Computed values

r2SCAN predicts that tetragonal Hg5 Se4 Te1 (I$\bar{4}$m2, tetragonal) (under uniaxial strain of -3% in the [001] direction, other dimensions fixed) has a ⟨d$_{NN}$⟩ of 2.677 Å, a shortest bond length from Te to its first coordination sphere of 2.788 Å and a distance from tellurium to the furthest atom in its first coordination sphere of 2.788 Å.
LDA (VWN) predicts that hexagonal Ge2 Ru3 Si1 Ta3 (P$\bar{6}$, hexagonal) has a total DOS at the Fermi energy of 0.715 states/eV per atom.
PBEsol gives In3GaP3Sb (Pm) (+1% uniaxial strain along [010]) a strain energy per atom of 0.612 meV per atom and a uniaxial stress σ (positive in tension) of 0.781 GPa.
PBEsol predicts that tetragonal Ba2 Nb1 O6 Zr1 (P4/mmm, tetragonal) has a theoretical density of 6.553 g/cm^3, a ⟨d$_{NN}$⟩ of 2.218 Å, a lattice parameter along the a axis of 4.124 Å, a c-axis length of 8.267 Å and an average Zr-site bond length (6 nearest neighbors) of 2.080 Å.
PBE0@PBE predicts that trigonal Mo2 S4 Se2 W1 (P3m1, trigonal) (uniaxial strain ε = +2.25% along [1$\bar{1}$00]) has a computed direct gap E$_g$,dir of 2.183 eV.
GFN1-xTB (tight binding) predicts that monoclinic Ir1 Ni6 Pt1 Si8 (Pm, monoclinic) (under biaxial strain of +2.4% in the (001) plane) (remark: doubtful: it relaxed to a cell whose proportions differ from the given one's by over 8%) has a strain energy per atom of 6.028 meV per atom and an average in-plane stress (σ$_{xx}$ + σ$_{yy}$)/2 (tensile > 0) of 2.802 GPa.
rev-vdW-DF2 gives rhombohedral Sb2 Se2 Te1 (R$\bar{3}$m, rhombohedral) a lattice parameter along the a axis of 4.151 Å, a c-axis length of 28.98 Å, a theoretical density of 6.096 g/cm^3 and a ⟨d$_{NN}$⟩ of 2.903 Å. As measured, Sb2 Se2 Te1 (R-3m) has a = 4.12, c = 29.5 Å (hexagonal, single crystal, approximate, end of single-phase solid solution range).
PBEsol gives tetragonal Hf1 O4 Ti1 (I4$_1$/amd, tetragonal) a lowest Γ-point phonon frequency excluding acoustic modes (imaginary reported as negative) of 106.3 1/cm, an orientationally averaged electronic relative permittivity ε$_r$,∞ of 5.019, an isotropically averaged refractive index n(λ → ∞) of 2.240 and a birefringence Δn (n$_e$ − n$_o$) of 0.205. Experimentally, Hf1 O4 Ti1 (orthorhombic, Pbcn) has a refractive index of 2.2 (film, at 550 nm, annealed, XPS Hf:Ti 0.38:0.62).
LDA predicts that In2SeS (R3m) (+1.5% uniaxial strain along [0001], other dimensions held) has a computed band gap E$_g$ of 0.5 eV.
PET-OMat-S (machine-learned potential) gives tetragonal Ag1 Mg2 Pd1 (P4/mmm, tetragonal) (under biaxial strain of +3.6% in the (110) plane) a lowest Γ-point phonon frequency excluding acoustic modes (imaginary reported as negative) of 73.58 1/cm.
PBEsol gives CdPbBi2 (P-4m2) a volume per atom of 29 A^3/atom.
rSCAN predicts that monoclinic Mg1 O6 Si2 Zn1 (Cm, monoclinic) (at the lattice parameters of MgZnGe$_2$O$_6$) (remark: doubtful) has a direction-averaged hole mass m$_h$ (harmonic mean) of 6.804 m0.
PBE predicts that ZnCdGaAl3O8 (R3m) has a computed band gap E$_g$ of 3.0 eV.
PBEsol gives ScAlAs2 (P4/mmm) a formation energy from the elements of -0.7 eV per atom.
PBEsol predicts that cubic C1 Zr1 (Fm$\bar{3}$m, cubic) (at the lattice parameters of NbC) has a computed band gap E$_g$ of 0.0 eV.
LDA gives monoclinic Ge1 Pd4 Si3 (Pm, monoclinic) a near-Fermi-level density of states (DOS, window half-width ≈ 0.2 eV) of 0.292 states/eV per atom.